Simulation summary

With r2SCAN+rVV10, we obtain for tris(dimethylamino)silane adsorbed on a full inhibitor layer of butanethiol (bound by BuSH → C4H9S* + ½ H2; 6.1 per nm²), less one molecule per cell, on bare copper(111) (1.48 nm² of surface per supercell) (remark: not checked against measurements) a ΔE$_{ads}$ for the molecularly adsorbed state (negative = stable) of -0.50 eV.

With r2SCAN+rVV10, we obtain for H2O adsorbed on a full inhibitor layer of pyridine (bound by pyridine → C5H4N* + ½ H2; 4.2 per nm²) on bare Pt(111) (1.67 nm² cell) (remark: this method missed its lab check on layers' densities and losses) a ΔE$_{ads}$ for the molecularly adsorbed state (negative = stable) of -0.32 eV.